First-principles data

AlGa3P4 (space group P-43m), silicon in an interstitial position, an ordered alloy, with the pure elements as reservoirs
functional: rev-vdW-DF2 with HSE06 band edges
remark: a lower state may be missing; the guest may have taken a host atom's site; not checked against measurements
E_form (E_F at midgap): 4.21 eV
thermodynamically stable charge state at E_F = E_VBM + E_g/2: 0.00 e

ZrHfO4 (space group P21), lithium at the hafnium position, an ordered alloy, with the pure elements as reservoirs
functional: HSE06
remark: a hybrid suits this metal reservoir poorly; not checked against measurements
E_form (E_F at midgap): 6.73 eV
thermodynamically stable charge state at E_F = E_VBM + E_g/2: -3 e
E_f(q = +1, E_F = E_VBM): 9.66 eV
E_f(q = 0, E_F = E_VBM): 10.70 eV
E_f(q = -1, E_F = E_VBM): 11.89 eV
E_f(q = -3, E_F = E_VBM): 15.33 eV

Al7ScN8 (space group Cm), calcium at the aluminum position, an ordered alloy, on the 2a site with 4 N neighbours at a mean 1.91 Å, with the pure elements as reservoirs
functional: r2SCAN with HSE06 band edges
remark: not converged with the cell's size; not checked against measurements
E_form (E_F at midgap): 2.41 eV
thermodynamically stable charge state at E_F = E_VBM + E_g/2: -1 e

zinc-blende BAs, lead at the boron position, with the pure elements as reservoirs
functional: rev-vdW-DF2 with HSE06 band edges
remark: not converged with the cell's size; not checked against measurements
E_form (E_F at midgap): 5.14 eV
thermodynamically stable charge state at E_F = E_VBM + E_g/2: 1 e

zinc-blende BP, calcium at the boron position, with the pure elements as reservoirs
functional: HSE06
remark: not checked against measurements
E_form (E_F at midgap): 5.95 eV
thermodynamically stable charge state at E_F = E_VBM + E_g/2: 0.00 e
E_f(q = 0, E_F = E_VBM): 5.95 eV
E_f(q = -1, E_F = E_VBM): 7.36 eV

BiSbTe3 (space group P2/m), chlorine at the tellurium position, an ordered alloy, on the 1e site with 2 Sb + 4 Bi neighbours at a mean 3.23 Å, with the pure elements as reservoirs
functional: HSE06
remark: an unsure finite-size correction; not checked against measurements
E_form (E_F at midgap): -0.78 eV
thermodynamically stable charge state at E_F = E_VBM + E_g/2: 1 e
E_f(q = +1, E_F = E_VBM): -1.10 eV

AlGa7As8 (space group F-43m), carbon at the aluminum position, an ordered alloy, with the pure elements as reservoirs
functional: r2SCAN with HSE06 band edges
remark: not checked against measurements
E_form (E_F at midgap): 5.26 eV
thermodynamically stable charge state at E_F = E_VBM + E_g/2: 1 e

Al7BN8 (space group Cm), Sc on B's site, an ordered alloy, with the pure elements as reservoirs
functional: HSE06
remark: a hybrid suits this metal reservoir poorly; not checked against measurements
E_form (E_F at midgap): -3.22 eV
thermodynamically stable charge state at E_F = E_VBM + E_g/2: 0.00 e
E_f(q = 0, E_F = E_VBM): -3.22 eV

galena (PbS), magnesium in an interstitial position, with the pure elements as reservoirs
functional: HSE06
remark: a lower state may be missing; not checked against measurements
E_form (E_F at midgap): -0.51 eV
thermodynamically stable charge state at E_F = E_VBM + E_g/2: 2 e
E_f(q = +2, E_F = E_VBM): -1.31 eV

hexagonal La2O3 (space group P-3m1), interstitial Si, with the pure elements as reservoirs
functional: HSE06
remark: a lower state may be missing; not checked against measurements
E_form (E_F at midgap): -0.39 eV

Al3InAs4 (space group P-43m), copper at the indium position, an ordered alloy, with the pure elements as reservoirs
functional: r2SCAN with HSE06 band edges + a polaron self-interaction correction
remark: not checked against measurements
E_form (E_F at midgap): 1.66 eV
thermodynamically stable charge state at E_F = E_VBM + E_g/2: -1 e

1T-HfS2, bismuth at the hafnium position, with the pure elements as reservoirs
functional: rev-vdW-DF2 with HSE06 band edges
remark: not checked against measurements
E_form (E_F at midgap): 4.32 eV
thermodynamically stable charge state at E_F = E_VBM + E_g/2: -1 e